monoclinic ordered HgS₀.₇₅Te₀.₁₂₅Se₀.₁₂₅ (space group Pm) by optB88-vdW -> average volume per atom 27 A^3/atom
Cs2TlTaSe4 (space group I-42m) by DD-r2SCANH -> calculated band-gap energy 4.0 eV
tetragonal SrBrI (space group P4/nmm) by AM05 -> average volume per atom 35 A^3/atom
B2 MnPd, +1% biaxial strain in the (110) plane by r²SCAN (remark: not the ground state) -> electronic DOS in a window of about ±0.2 eV centered on the Fermi energy 0.503 states/eV per atom, spin polarization around the Fermi energy -44.77 %, maximum local spin moment 4.246 μ_B, E_strain 1.006 meV per atom, ⟨σ∥⟩ (tension positive) 1.506 GPa; vs experimental value: unstrained MnPd (P4/mmm): ordered moment = 4.4 μB (for Mn, neutron diffraction)
τ-MnAl (space group P4/mmm), +0.5% uniaxial strain along [100] by HSE06 (remark: doubtful; without LO-TO splitting) -> maximum zone-center phonon frequency (no LO-TO splitting) 266 cm^-1
monoclinic Lu₂Sc₂N₂O₃ (space group Cm) by r²SCAN -> average volume per atom 13 A^3/atom
monoclinic FeC₂N₂S₂ (space group C2/m), -0.75% uniaxial strain along [100] by r2SCAN+rVV10 (remark: not the ground state) -> min. optical phonon freq. at Γ (imag. as negative) 125.0 cm^-1
trigonal Al₂BP₂As (space group P3m1) by GGA-PBEsol (remark: without LO-TO splitting) -> maximum zone-center phonon frequency (no LO-TO splitting) 696 cm^-1
AgCu2Al (space group Pmm2) by PET-OMat-S (machine-learned potential) -> formation energy from the elements -0.1 eV/atom
monoclinic ordered Ba₀.₅Ca₀.₅N₂ (space group C2), -2% biaxial strain in the (001) plane by r²SCAN -> maximum distance from Ca to its first-shell neighbors 2.800 angstrom, strain component in the direction normal to (001) 1.929 %
Sc2Al3 (space group P4/m) by GGA-PBEsol -> electronic DOS in a window of about ±0.2 eV centered on the Fermi energy 0.643 states/eV per atom, isotropic shear modulus μ (Hill approximation) 55.73 GPa, modulus of elasticity (Hill average) 136.4 GPa, C11 151.9 GPa, C12 35.27 GPa, C13 64.47 GPa
monoclinic Rb₂TeO₂F₄ (space group C2/m) by r2SCAN+D4 -> average volume per atom 17 A^3/atom